When the sodium indium zirconium fluoride NaInZrF$_{6}$ in P312, No. 149 is calculated with HSE06, the calculated energy band gap is 5.64 eV. We ran HSE06 on CdHg$_{3}$Se$_{2}$Te$_{2}$ in Cmm2, No. 35 (fixed MgHg$_{3}$Se$_{2}$Te$_{2}$ cell) and found that its calculated energy band gap is 0.20 eV. When the strontium lead selenide SrPbSe$_{2}$ in P4/mmm, No. 123 is calculated with HSE06, the calculated energy band gap is 1.34 eV. We ran WC on Pt$_{2}$SSe in P$\bar{4}$m2, No. 115 (-3% uniaxial deformation along [110], cell otherwise fixed) and found that its calculated energy band gap is 0.23 eV. When C$_{2}$F$_{6}$S in P2$_{1}$/m, No. 11 (pressurized to 2 GPa) is calculated with HSE06+D3(BJ), the calculated energy band gap is 6.84 eV. When Ti2RuCu in P4/mmm is calculated with GAM, the calculated energy band gap is 0.00 eV. We ran HSE06 on the mercury aluminum selenide HgAlSe in P$\bar{6}$m2, No. 187 and found that its calculated energy band gap is 0.29 eV. We ran HISS on Zr$_{2}$MoRh intermetallic in P4/mmm, No. 123 (fixed Zr$_{2}$MoAg cell) and found that its calculated energy band gap is 0.00 eV. We ran HSE06 on Mg$_{3}$Te$_{2}$Se in Immm, No. 71 and found that its calculated energy band gap is 1.14 eV. When LaZnGa$_{2}$ intermetallic in R$\bar{3}$m, No. 166 (fixed LaAuGa$_{2}$ cell) is calculated with HSE03, the calculated energy band gap is 0.00 eV. When beta-Ti3Au in Pm-3n is calculated with vdW-DF-C09, the calculated energy band gap is 0.00 eV. In the lab, it shows a band gap of 0 eV (A15, a metal, no gap). When the lanthanum copper indium oxide LaCu$_{2}$InO$_{4}$ in P$\bar{3}$m1, No. 164 (biaxial ε$_{∥}$ = -3%, (0001) plane) is calculated with HISS+SOC, the calculated energy band gap is 2.69 eV. We ran LDA on Mg$_{4}$IrPtIn$_{2}$ intermetallic in P$\bar{6}$m2, No. 187 and found that its calculated energy band gap is 0.00 eV. We ran PBE0 on TiO2 in P21/c (on the lattice of HfO2) (remark: doubtful: a control may not isolate what it is meant to, or may not be quite as described) and found that its calculated energy band gap is 4.88 eV. In the lab, unstrained TiO2 (anatase, I41/amd) shows a band gap of 3.26 eV. When WMn$_{2}$ intermetallic in Fd$\bar{3}$m, No. 227 is calculated with HSE06, the calculated energy band gap is 0.00 eV. When MgCN$_{2}$ in R$\bar{3}$m, No. 166 is calculated with HSE06, the calculated energy band gap is 5.00 eV.